Computed values

Q: What does WC give for tetragonal AgBiTe2 (silver bismuth ditelluride) (space group P4/mmm) (remark: doubtful: it includes the strain energy of another functional's geometry)?
A: The relative energy E_rel (reference: R-3m structure) is 103.8 meV/atom.

Q: What does PET-OMat-S (machine-learned potential) give for rhombohedral ordered In0.6Al0.4P (space group R3m)?
A: The lowest zone-center optical phonon frequency (negative if imaginary) is 42.02 1/cm.

Q: What does rev-vdW-DF2 give for triclinic SnCdCu2Te4 (space group P1) (remark: doubtful: it includes the strain energy of another functional's geometry)?
A: The configurational energy (I-42m ordering taken as zero) is 37.44 meV/atom.

Q: What does HSE06+BSE give for rhombohedral Al2ScBN4 (space group R3m)?
A: The E_B of the lowest-lying direct exciton is 0.749 eV, the optical gap (lowest bright exciton) is 3.510 eV and the BSE refractive index at 589 nm is 2.366.

Q: What does mBEEF give for tetragonal FeScC2 (space group P4/nmm)?
A: The magnetization M is 0.4 μ_B/atom.

Task: estimate the DD-RSH-CAM result for GaAlPAs (space group Pmm2) (+2.25% biaxial strain in the (100) plane, other dimensions held).
Answer: theoretical E_g 1.8 eV

Task: estimate the N12 result for orthorhombic TiCu2BaS4 (space group I222) (at 4.5 GPa).
Answer: theoretical smallest direct gap 0.433 eV

Q: What does MGGAC give for hexagonal ordered W0.25Mo0.75Se2 (space group P-6m2) (-3% biaxial strain in the (0001) plane, other dimensions held) (remark: doubtful)?
A: The hole effective mass (harmonic mean over directions) is 0.761 m_e.

Task: estimate the r²SCAN result for monoclinic Pb5Mg2S5Se2 (space group Cm) (-1% uniaxial strain along [010]).
Answer: hole effective mass (harmonic mean over directions) 0.284 m_e, E(ε) − E(0) 0.553 meV/atom and longitudinal stress in uniaxial tension (+) or compression (−) -0.679 GPa

Task: estimate the GGA-PBEsol result for ScSb2 (space group P4/nmm).
Answer: bulk modulus B_0 73 GPa

Task: estimate the GGA-PBEsol result for TiTa15 (space group Pm-3m).
Answer: mean density of states in a window of roughly ±0.4 eV centred on E_F 1.362 states/eV per atom, G_H 60.69 GPa, E_Hill 165.4 GPa, elastic stiffness coefficient c11 263.0 GPa, elastic stiffness coefficient c12 168.6 GPa and elastic stiffness coefficient c44 71.85 GPa

Task: estimate the BLYP result for tetragonal Al4Ti3Ru (space group P4/mmm) (remark: doubtful: it includes the strain energy of another functional's geometry).
Answer: formation energy per atom -0.4 eV/atom

Task: estimate the PBEsol+DMFT result for tetragonal Pt4Ni3Fe (space group I4/mmm).
Answer: largest paramagnetic-state d-shell local moment at long times 2.772 μ_B and largest instantaneous d-electron local moment 2.962 μ_B

Task: estimate the BEEF-vdW result for hexagonal AlPtFe (space group P63/mmc).
Answer: mean density of states in a window of roughly ±0.2 eV centred on E_F 0.954 states/eV per atom, spin polarization near E_F -63.27 % and maximum site-projected spin moment 2.744 μ_B

Task: estimate the r²SCAN+SOC result for tetragonal PtRh2Lu3 (space group P4/mmm).
Answer: cell volume per atom 19 Å³ per atom

Task: estimate the PET-MAD-S 1.6 (machine-learned potential) result for trigonal ordered HgS0.5Se0.25Te0.25 (space group P3m1).
Answer: cell volume per atom 29 Å³ per atom